Calculated properties

With DFT-PBEsol, we obtain for the (100) surface plane of tetragonal silver tantalate (11.0 Å thick film) a valence band maximum below the vacuum level of 6.17 eV.

With r2SCAN+D3(BJ)-ATM, we obtain for a substitutional Mo impurity at the vanadium site (Mo$_{\mathrm{V}}$) in Ag$_{3}$Te$_{4}$V in #31 (1 out of 4) a ΔE$_{sub}$ of 1.02 eV.

In experiments on GaAs (F-43m), the surface energy is 0.76 J/m² ((110) face, fracture surface energy). Calculations on the (100) surface plane of gallium arsenide (GaAs) in #136 (6.9 Å thick film) with DFT-PBEsol yield a surface energy per unit area of 0.45 J/m2.

With DFT-PBEsol, we obtain for neutral He at an interstitial site (He$_{\mathrm{i}}$) in In$_{3}$Se$_{8}$Sn$_{3}$ in #166 (vs. pure elements, 28 atoms/cell) a ΔE$_{f}$ of 0.24 eV.

With r2SCAN+SOC, we obtain for a neutral native Rh interstitial (Rh$_{\mathrm{i}}$) in Ir$_{2}$Mg$_{3}$RhSn$_{3}$ in #189 (supercell size: 27 atoms) an average DOS within approximately ±0.4 eV of the Fermi level of 0.436 states/eV per atom.

Calculations on AlKTe$_{2}$ in #15 with PET-OMAD-S (machine-learned potential) yield an atomic volume of 35.3 Å3/atom.

Calculations on Ge$_{2}$PtTaZr in #8 with DFT-r2SCAN yield a θ$_{D}$ from elastic constants of 276.9 K.

With DFT-r2SCAN, we obtain for the (001) surface of Au4Cu4Ge in I4/mmm (3.8 Å film) an avg. NN distance r$_{NN}$ of 2.572 Å, a geometric slab thickness excluding atomic radii of 2.022 Å and a shortest interatomic contact of 2.444 Å.